Q: What does r²SCAN+U give for BaMoF7 (P21/c)?
A: The effective density of valence states at 300 K is 1.3e+21 per cm³, the distance to the next valence band of its spin is 0.00 eV and the distance to the valence top of the other spin is 0.56 eV.

Task: estimate the r²SCAN+U result for Y2NiRuO6 (P21/c).
Answer: effective density of valence states at 300 K 1.4e+20 per cm³, distance to the next valence band of its spin 0.00 eV and distance to the valence top of the other spin 0.59 eV

Task: estimate the r2SCAN result for Li2TcO4 (I-42d).
Answer: effective density of valence states at 300 K 2.9e+20 per cm³, distance to the next valence band of its spin 0.00 eV and distance to the valence top of the other spin 2.75 eV

Q: What does r²SCAN+U give for MgFeV(P2O7)2 (P1)?
A: The effective density of valence states at 300 K is 6.7e+20 per cm³, the distance to the next valence band of its spin is 0.08 eV and the distance to the valence top of the other spin is 1.68 eV.

Task: estimate the r²SCAN+U result for SrNiOsO6 (P312).
Answer: effective density of valence states at 300 K 1.4e+20 per cm³, distance to the next valence band of its spin 0.00 eV and distance to the valence top of the other spin 0.46 eV

Task: estimate the r²SCAN+U result for KMnSn3O8 (Cm).
Answer: effective density of valence states at 300 K 2.6e+20 per cm³, distance to the next valence band of its spin 2.08 eV and distance to the valence top of the other spin 2.20 eV

Q: What does r²SCAN+U give for K2MnW3O12 (R-3m)?
A: The effective density of valence states at 300 K is 4.6e+20 per cm³, the distance to the next valence band of its spin is 0.01 eV and the distance to the valence top of the other spin is 0.01 eV.

Q: What does r²SCAN+rVV10 give for Rb2AcUTe4 (P2/m)?
A: The effective density of valence states at 300 K is 1e+20 per cm³, the distance to the next valence band of its spin is 0.04 eV and the distance to the valence top of the other spin is 1.52 eV.

Q: What does r²SCAN+U+rVV10 give for CoTc2O8 (P-3m1)?
A: The effective density of valence states at 300 K is 3.3e+20 per cm³, the distance to the next valence band of its spin is 0.15 eV and the distance to the valence top of the other spin is 0.66 eV.

Task: estimate the r2SCAN result for Li2Ag3PuO6 (C2/m).
Answer: effective density of valence states at 300 K 2.8e+20 per cm³, distance to the next valence band of its spin 0.00 eV and distance to the valence top of the other spin 0.04 eV

Q: What does r2SCAN give for KMnTiSe3 (P-1)?
A: The effective density of valence states at 300 K is 3.5e+20 per cm³, the distance to the next valence band of its spin is 0.04 eV and the distance to the valence top of the other spin is 0.09 eV.

Q: What does r²SCAN+U give for V2O4(OH) (C2/m)?
A: The effective density of valence states at 300 K is 7.7e+19 per cm³, the distance to the next valence band of its spin is 0.41 eV and the distance to the valence top of the other spin is 1.49 eV.

Q: What does r2SCAN give for Ba(O2)F (Cm)?
A: The effective density of valence states at 300 K is 4.4e+20 per cm³, the distance to the next valence band of its spin is 2.96 eV and the distance to the valence top of the other spin is 0.53 eV.

Q: What does r²SCAN+U give for HoCoB5O10 (P21/c)?
A: The effective density of valence states at 300 K is 1.8e+21 per cm³, the distance to the next valence band of its spin is 0.00 eV and the distance to the valence top of the other spin is 0.09 eV.

Q: What does r²SCAN+U give for calcite-type chromium borate?
A: The effective density of valence states at 300 K is 2.7e+20 per cm³, the distance to the next valence band of its spin is 0.06 eV and the distance to the valence top of the other spin is 1.11 eV.

Q: What does r²SCAN+rVV10 give for C2H4CuN8O2 (P-1)?
A: The effective density of valence states at 300 K is 5.2e+20 per cm³, the distance to the next valence band of its spin is 0.06 eV and the distance to the valence top of the other spin is 0.40 eV.